Q: What does r²SCAN+rVV10 give for AlN (wurtzite), B content 4.17% and Lu content 4.17% of cation sites (stress-free, one quasi-random Al44B2Lu2N48 cell)?
A: The mean bond length of Lu is 2.121 Å.